Calculated properties

- Er2Ni2In(110) (space group Cmmm), Er termination above Ni: r²SCAN average surface stress (fxx + fyy)/2 (positive in tension) 1.4 N/m
- FeTaO4(010) (space group P2/c), 2 O termination above Fe: r²SCAN+U average surface stress (fxx + fyy)/2 (positive in tension) 2.2 N/m
- SrYScTe4(100) (space group P2/m), half a layer of Sc termination above Te: r²SCAN+rVV10 average surface stress (fxx + fyy)/2 (positive in tension) -0.5 N/m
- PrNi4Cd (space group F-43m), (100) surface, ending in half a plane of Pr over 2 Ni: r²SCAN average surface stress (fxx + fyy)/2 (positive in tension) 2.5 N/m
- TbRh2Si2(001) (space group I4/mmm), half a layer of Tb termination above Si: r²SCAN average surface stress (fxx + fyy)/2 (positive in tension) 0.6 N/m
- Ca2CuO3 (space group Immm), (001) surface, ending in O over Ca: r²SCAN average surface stress (fxx + fyy)/2 (positive in tension) 2.3 N/m
- TbAu2Si2(101) (space group I4/mmm), half a layer of Tb termination above Au: r²SCAN average surface stress (fxx + fyy)/2 (positive in tension) 0.6 N/m
- CoPdSb2(10-11) (space group P-3m1), half a layer of Co termination above Sb: r²SCAN average surface stress (fxx + fyy)/2 (positive in tension) 0.2 N/m
- Eu2Cu(SO4)2(TeO3)2(011) (space group P-1), half a layer of O termination above O, half a layer of S, O, half a layer of O and Eu: r²SCAN average surface stress (fxx + fyy)/2 (positive in tension) 0.2 N/m
- CsSbO2 (space group C2/c), (11-1) surface, ending in O over Sb: r²SCAN average surface stress (fxx + fyy)/2 (positive in tension) -0.4 N/m
- HfTe4(110) (space group P4/mcc), Te termination above Te and Hf: r²SCAN+rVV10 average surface stress (fxx + fyy)/2 (positive in tension) -0.1 N/m
- Cr2GaN MAX phase(0001), half a layer of Ga termination above Cr: r²SCAN average surface stress (fxx + fyy)/2 (positive in tension) 2.2 N/m
- LaY5Sb6 (space group C2/m), (010) surface, ending in Y2Sb2 over LaYSb2: r²SCAN+rVV10 average surface stress (fxx + fyy)/2 (positive in tension) 1.0 N/m
- SrGaGe(10-14) (space group P6_3/mmc), GaGe termination above GaGe and 4 Sr: r²SCAN average surface stress (fxx + fyy)/2 (positive in tension) 1.0 N/m
- LaCuMnSe3(100) (space group P2_1/m), Se termination above Mn, Se and La: r²SCAN average surface stress (fxx + fyy)/2 (positive in tension) 0.3 N/m
- ScPtP(210) (space group Pnma), P termination above Sc: r²SCAN average surface stress (fxx + fyy)/2 (positive in tension) 2.0 N/m